First-principles data

Crystal; Space group; Case; experiment; Method; Remark; Result
tetragonal ZrO₂; -; -; ZrO2 (tetragonal, P42/nmc): smallest direct gap 5.87 eV (film, nanostructure, 5 nm layers in Al2O3 nanolaminate, Al2O3 absorption subtracted, optical transmission and reflection); GW (G0W0@PBE); -; computed minimum direct band gap 5.691 eV
cerium tin lead oxide Ce₂SnPbO₆; R3, #146; -; -; MACE-MPA-0+D3(BJ) (machine-learned potential); -; V/N 16.6 Å^3/atom
GaAlPSb; P3m1; -; -; WC; without LO-TO splitting; maximum zone-center phonon frequency (no LO-TO splitting) 417 1/cm
BaSrO2; P4/mmm; at 3 GPa; -; HSE06@PBE; -; computed Eg 3.57 eV
intermetallic La₂AgGa; P4/mmm, #123; under 6 GPa pressure; -; PBEsol; -; computed Eg 0.00 eV
intermetallic W₅Mo₂; Fmmm, #69; uniaxially strained by +1.2% along [010]; -; EAM (force field); -; V/N 15.9 Å^3/atom
titanium silicide TiSi; Cmmm, #65; uniaxially strained by +0.8% along [001]; -; PBEsol; -; "d_max from Si to its first coordination shell 2.805 Å; mean transverse normal strain -0.298 %"
W3MoO12; P4; -; -; SevenNet-l3i5 (machine-learned potential); -; V/N 14.4 Å^3/atom
WZr₃SeTe₇; Pm, #6; -; -; optB88-vdW; -; computed Eg 0.00 eV
2H-SiC; P63mc; -0.75% biaxial strain in the (0001) plane; -; r2SCAN; -; lowest ω_opt(Γ) (< 0 if imaginary) 270.6 1/cm
CsRbTiCl6; F-43m; -; -; PBEsol; doubtful; electron effective mass 2.39 m_e
α-Zr; P6₃/mmc, #194; -; -; revPBE; -; electronic density of states near the Fermi level (within about 0.2 eV) 1.005 states/eV per atom